compound & space group & system & functional & remark & substitution energy [eV] \\
\hline
Pb$_3$S$_2$Se & P$\bar{3}$m1 & bismuth substitutional on selenium, 1 in 4 & GGA-PBE & doubtful: it includes the strain energy of another functional's geometry & 2.4 \\
ScAlN2 & P-3m1 & Sn substituting for Sc (site 1 of 2), 1 in 12 & GGA-PBE & - & 5.3 \\
WMoN$_2$ & P6$_3$/mmc & chlorine substitutional on nitrogen, 1 in 16 & GGA-PBEsol & doubtful: it includes the strain energy of another functional's geometry & 5.2 \\
GeSi$_5$ & P2/m & aluminum substitutional on germanium, 1 in 4 & GGA-PBE & doubtful: it includes the strain energy of another functional's geometry & 0.7 \\
Ti2Si3C5 & Cm & B substituting for C (site 1 of 5), 1 in 15 & MACE-MPA-0 (machine-learned potential) & - & 1.4 \\
sudburyite (PdSb) & P63/mmc & Zn substituting for Pd, 1 in 16 & optB86b-vdW & doubtful: it includes the strain energy of another functional's geometry & 0.8 \\
BN & F$\bar{4}$3m & zinc substitutional on boron, 1 in 27 & MACE-MPA-0 (machine-learned potential) & - & 5.4 \\
LiAgTa$_2$O$_6$ & R3 & cadmium substitutional on silver, 1 in 4 & GGA-PBEsol & doubtful & -0.4 \\
LaNi$_2$SnSi & I4mm & indium substitutional on silicon, 1 in 5 & GGA-PBE & - & 0.5 \\
Ga$_3$PAs$_2$ & P3m1 & carbon substitutional on phosphorus, 1 in 4 & PBE+D3(BJ) & doubtful: it includes the strain energy of another functional's geometry & 2.7 \\
AuBe5-type ZrNi$_5$ & - & molybdenum substitutional on zirconium, 1 in 4 & GGA-PBE & - & 1.8 \\
4H-SiC & - & nitrogen substitutional on carbon (site 2 of 2), under -1% of biaxial strain in the (0001) plane, 1 in 16 & r²SCAN & doubtful: it includes the strain energy of another functional's geometry & 0.2 \\
BiSbSTe$_2$ & R3m & bromine substitutional on sulfur, 1 in 7 & PBE+D3(BJ) & - & 0.3 \\
BiSb$_3$Te$_6$ & P1 & arsenic substitutional on tellurium (site 3 of 6), 1 in 18 & PBE+D3(BJ) & - & 0.7 \\
NbWS$_2$Se$_2$ & P3m1 & indium substitutional on niobium, 1 in 4 & PBE+D3(BJ) & - & 3.8 \\
InNa$_3$O$_2$ & Pmmm & lead substitutional on indium, 1 in 4 & GGA-PBE & - & 0.0 \\
HfTi$_4$N$_5$ & R$\bar{3}$m & oxygen substitutional on nitrogen (site 2 of 3), 1 in 20 & GGA-PBEsol & - & -1.3 \\
BaCaTi$_2$O$_6$ & Amm2 & lead substitutional on barium, 1 in 4 & r²SCAN & - & 4.3 \\
beta-InSe & P63/mmc & Ge substituting for In, 1 in 16 & DFT-LDA & doubtful: it includes the strain energy of another functional's geometry & 1.3 \\
NbN & P-3m1 & O substituting for N, 1 in 18 & MACE-MPA-0 (machine-learned potential) & - & -0.8 \\
Ag2AlGaTe4 & I-4 & Co substituting for Al, 1 in 4 & GGA-PBE & doubtful & 1.8 \\
CoPtNi & P3m1 & iridium substitutional on platinum, 1 in 9 & SevenNet-0 (machine-learned potential) & - & 0.0 \\
B$_2$NP & R3m & gallium substitutional on boron (next to 1 N), 1 in 26 & GGA-PBEsol & - & 4.4 \\
Hf2Zr2Si4Se3S & Cm & Ni substituting for Si, 1 in 16 & GGA-PBE & doubtful & 1.2 \\
Ac$_2$O$_2$BrCl & P4mm & sulfur substitutional on chlorine, 1 in 4 & r2SCAN+D3(BJ)-ATM & doubtful: it includes the strain energy of another functional's geometry & 3.1 \\
Ga$_4$TeSe$_3$ & P3m1 & chlorine substitutional on selenium (site 2 of 3), 1 in 12 & PBEsol+D3(BJ) & doubtful: it includes the strain energy of another functional's geometry & 0.5 \\
MgSiO$_3$ & Imm2 & germanium substitutional on silicon (site 1 of 2), 1 in 6 & GGA-PBEsol & doubtful: it includes the strain energy of another functional's geometry & 3.2 \\
In$_3$GaAs$_3$Bi & Amm2 & selenium substitutional on arsenic (next to 2 Ga and 2 In), 1 in 12 & r²SCAN & - & -0.1 \\
TaWS$_2$Se$_2$ & P3m1 & iodine substitutional on selenium (next to 3 W), 1 in 8 & r2SCAN+rVV10 & - & 1.3 \\
trigonal VWS2Te2 & P3m1 & point defect Bi_Te (next to 3 V), 1 in every 8 substituted & rSCAN & doubtful: it includes the strain energy of another functional's geometry & 0.7 \\
1T-TiSe2 & P-3m1 & As substituting for Se, 1 in 18 & PET-OMat-S (machine-learned potential) & doubtful: it includes the strain energy of another functional's geometry & 1.5 \\
TiPtNi$_2$Si$_4$ & Pm & cobalt substitutional on nickel (site 1 of 2), 1 in 8 & PW91 & doubtful: it includes the strain energy of another functional's geometry & 0.1 \\